Computed values

| Crystal | Space group | Theory | Correction by diffusion Monte Carlo to the cohesive energy [eV per atom] |
|---|---|---|---|
| KLi4Ba3H11 | P212121 | diffusion Monte Carlo on cohesion (with LDA's fixed nodes, against r2SCAN) | 0.01 |
| Cs9(CN)2I7 | P2/m | diffusion Monte Carlo on cohesion (with LDA's fixed nodes, against r2SCAN) | 0.09 |
| orthorhombic MgB<sub>2</sub>C<sub>2</sub> | Cmce | diffusion Monte Carlo on cohesion (with LDA's fixed nodes, against r2SCAN+rVV10) | -0.23 |
| orthorhombic MgB<sub>4</sub> | Pnma | diffusion Monte Carlo on cohesion (with LDA's fixed nodes, against r2SCAN) | -0.19 |
| hexagonal Li<sub>3</sub>P | P6<sub>3</sub>/mmc | diffusion Monte Carlo on cohesion (with LDA's fixed nodes, against r2SCAN) | 0.03 |
| α-BeCl<sub>2</sub> | - | diffusion Monte Carlo on cohesion (with LDA's fixed nodes, against r2SCAN) | -0.06 |
| SiI4 | I-42m | diffusion Monte Carlo on cohesion (with LDA's fixed nodes, against r2SCAN) | 0.04 |
| fluorite CdF<sub>2</sub> | - | diffusion Monte Carlo on cohesion (with LDA's fixed nodes, against r2SCAN) | 0.01 |